{"compound": "Hf3TiPd2", "space_group": "P4mm", "method": "r2SCAN", "lattice parameter along the a axis [Å]": 3.223, "lattice parameter c [Å]": 10.66, "volumetric mass density [g/cc]": 11.94, "mean NN distance [Å]": 2.831, "shortest bond length from Hf to its first coordination sphere [Å]": 2.858, "longest Hf–X distance (X = first-shell neighbor) [Å]": 3.493}
{"compound": "Br2ICl", "space_group": "C2/m", "system": "+3% biaxial strain in the (001) plane", "method": "HSE06+D3", "lattice parameter along the a axis [Å]": 17.61, "unit-cell edge length b [Å]": 7.371, "lattice parameter c [Å]": 4.957, "volumetric mass density [g/cc]": 3.496, "mean NN distance [Å]": 2.507, "shortest bond length from Br to its first coordination sphere [Å]": 2.377}
{"compound": "IrAsTe", "space_group": "P213", "method": "r2SCAN", "lattice parameter along the a axis [Å]": 6.205, "volumetric mass density [g/cc]": 10.97, "mean NN distance [Å]": 2.552, "experimental value": "IrAsTe (pyrite type, Pa-3): density 11.19 g/cm³ (298 K, X-ray density)"}
{"compound": "Rb2ZrF4Cl2", "space_group": "C2/m", "method": "r2SCAN", "remark": "doubtful: two programs disagree under PBEsol", "lattice parameter along the a axis [Å]": 12.39}